Q: What does LDA give for Ni₃Te₃Tl (space group P6₃/m)?
A: The formation enthalpy is -0.1 eV/atom.

Task: estimate the WC result for CoRu₃ (space group Imm2).
Answer: formation enthalpy 0.1 eV/atom

Q: What does PBE give for a two-dimensional (2D) nanosheet of PbSe₂Sn?
A: The formation enthalpy is -0.4 eV/atom.

Measurements on TeZn (F-43m) find a formation enthalpy of -0.6182 eV/atom (298 K).
Task: estimate the PBEsol result for rock-salt TeZn.
Answer: formation enthalpy -0.2 eV/atom

Q: What does PET-OMAD-S (machine-learned potential) give for ordered Cu₃Al₀.₅Ga₀.₅ (space group Pmm2)?
A: The formation enthalpy is -0.2 eV/atom.

When ZnS (zincblende, F-43m) is measured, the formation enthalpy is -206 kJ/mol (298.15 K).
Task: estimate the r2SCAN+D3(BJ) result for 15R-ZnS (space group R3m).
Answer: formation enthalpy -1.0 eV/atom

As measured, GeSb2Te4 (layered tetradymite-like, R-3m) has a formation enthalpy of -79.14 kJ/mol (298 K, silver-saturated, extrapolated from 455-505 K, EMF of galvanic cells).
Q: What does rVV10 give for GeSb₂Te₄ (space group R3m)?
A: The formation enthalpy is -0.1 eV/atom.

As measured, AlO3Y (perovskite, Pnma) has a formation enthalpy of -1813.4 kJ/mol, or -3.7589 eV/atom (298 K).
Q: What does r2SCAN give for AlO₃Y (space group R-3c)?
A: The formation enthalpy is -3.6 eV/atom.

Task: estimate the SCAN result for ordered In₀.₅Ga₀.₅As₀.₅Sb₀.₅ (space group Pmm2).
Answer: formation enthalpy -0.2 eV/atom

Q: What does PBE give for AlFeLa₂O₆ (space group R-3) (remark: doubtful: it includes the strain energy of another functional's geometry)?
A: The formation enthalpy is -2.8 eV/atom.

Q: What does PBE give for Mn₅P₃Si (space group C2/c)?
A: The formation enthalpy is -0.2 eV/atom.

Task: estimate the SevenNet-0 (machine-learned potential) result for double perovskite Ba₂LiO₆Re.
Answer: formation enthalpy -2.4 eV/atom

Task: estimate the PBEsol result for AlGaN₃Y (space group I4mm).
Answer: formation enthalpy -0.9 eV/atom

Q: What does PBEsol give for CCrNV (space group P4/mmm)?
A: The formation enthalpy is -0.5 eV/atom.

Task: estimate the PBE result for Ca₂GeO₄ (space group P6₃mc) (remark: doubtful: it includes the strain energy of another functional's geometry).
Answer: formation enthalpy -2.3 eV/atom

Q: What does r2SCAN give for IrVO4 (space group P-421m) (remark: doubtful: it includes the strain energy of another functional's geometry)?
A: The formation enthalpy is -1.8 eV/atom.